Mg-doped wurtzite ZnO with Mg on 50% of cation sites, (0001) film at +3% biaxial strain, one quasi-random Zn24Mg24O48 cell by r2SCAN+rVV10 => mean Bader net atomic charge on zinc 1.27 e, mean Bader net atomic charge on magnesium 1.74 e, mean Bader net atomic charge on oxygen -1.51 e
wurtzite-type ZnO, (0001) film at +1% biaxial strain by r2SCAN+rVV10 => mean Bader net atomic charge on zinc 1.29 e, mean Bader net atomic charge on oxygen -1.29 e
polar Pca2₁ ZrO2 containing Zn on 9.38% of cation sites together with compensating O-site vacancies on 4.69% of O sites, stress-free, one quasi-random Zr29Zn3O61 cell by r2SCAN+rVV10 => mean Bader net atomic charge on zinc 1.37 e, mean Bader net atomic charge on zirconium 2.68 e, mean Bader net atomic charge on oxygen -1.34 e
wurtzite ZnO with Ga on 8.33% of the cation sites and compensating vacancies on 4.17% of the cation sites, stress-free, one quasi-random Zn42Ga4O48 cell by r2SCAN+rVV10 => mean Bader net atomic charge on zinc 1.29 e, mean Bader net atomic charge on gallium 1.91 e, mean Bader net atomic charge on oxygen -1.29 e
Be-doped wurtzite Zn0.67Mg0.33O with Be on 16.7% of cation sites, stress-free, one quasi-random Zn24Mg16Be8O48 cell by r2SCAN+rVV10 => mean Bader net atomic charge on zinc 1.27 e, mean Bader net atomic charge on magnesium 1.73 e, mean Bader net atomic charge on beryllium 1.76 e, mean Bader net atomic charge on oxygen -1.51 e
Ga-substituted wurtzite Zn0.67Mg0.33O (cation-site fraction 12.5%) with compensating cation vacancies (cation-site fraction 6.25%), stress-free, one quasi-random Zn23Mg16Ga6O48 cell by r2SCAN+rVV10 => mean Bader net atomic charge on zinc 1.28 e, mean Bader net atomic charge on magnesium 1.74 e, mean Bader net atomic charge on gallium 1.92 e, mean Bader net atomic charge on oxygen -1.43 e
h-BN-like ZnO with 41.7% Mg substitution on the cation sublattice, layers constrained to be planar, stress-free, one quasi-random Zn28Mg20O48 cell by r2SCAN+rVV10 => mean Bader net atomic charge on zinc 1.30 e, mean Bader net atomic charge on magnesium 1.74 e, mean Bader net atomic charge on oxygen -1.48 e
a random wurtzite Zn0.917Cd0.083O alloy by r²SCAN => average Bader atomic charge of Zn 1.29 e, average Bader atomic charge of Cd 1.22 e, average Bader atomic charge of O -1.28 e
wurtzite ZnO with Be on 16.7% of the cation sites, stress-free, one quasi-random Zn40Be8O48 cell by r2SCAN+rVV10 => mean Bader net atomic charge on zinc 1.29 e, mean Bader net atomic charge on beryllium 1.76 e, mean Bader net atomic charge on oxygen -1.37 e
wurtzite-structure ZnO containing 16.7 at.% lithium and 16.7 at.% indium relative to total cations, stress-free, one quasi-random Zn32Li8In8O48 cell by r2SCAN+rVV10 => mean Bader net atomic charge on zinc 1.28 e, mean Bader net atomic charge on lithium 0.89 e, mean Bader net atomic charge on indium 1.84 e, mean Bader net atomic charge on oxygen -1.31 e
h-BN-like ZnO with 16.7% Mg substitution on the cation sublattice, layers constrained to be planar, clamped to the wurtzite phase's (0001) plane at -3% biaxial strain, one quasi-random Zn40Mg8O48 cell by r2SCAN+rVV10 => mean Bader net atomic charge on zinc 1.26 e, mean Bader net atomic charge on magnesium 1.74 e, mean Bader net atomic charge on oxygen -1.34 e
tetragonal (P42/nmc) Hf0.5Zr0.5O2:Zn with Zn at a cation-site fraction of 3.12% and compensating V_O at an O-site fraction of 1.56%, clamped to the polar phase's (001) plane at -2% biaxial strain, in its own lowest orientation, one quasi-random Zr16Hf15ZnO63 cell by r2SCAN+rVV10 => mean Bader net atomic charge on zinc 1.36 e, mean Bader net atomic charge on hafnium 2.73 e, mean Bader net atomic charge on zirconium 2.69 e, mean Bader net atomic charge on oxygen -1.36 e
rock salt Zn0.67Mg0.33O with Ge on 2.08% of the cation sites and compensating vacancies on 2.08% of the cation sites, stress-free, one quasi-random Zn30Mg16GeO48 cell by r2SCAN+rVV10 => mean Bader net atomic charge on zinc 1.33 e, mean Bader net atomic charge on magnesium 1.75 e, mean Bader net atomic charge on germanium 2.47 e, mean Bader net atomic charge on oxygen -1.46 e
Ca-doped wurtzite Zn0.67Mg0.33O with Ca on 8.33% of cation sites, stress-free, one quasi-random Zn28Mg16Ca4O48 cell by r2SCAN+rVV10 => mean Bader net atomic charge on zinc 1.27 e, mean Bader net atomic charge on magnesium 1.73 e, mean Bader net atomic charge on calcium 1.52 e, mean Bader net atomic charge on oxygen -1.45 e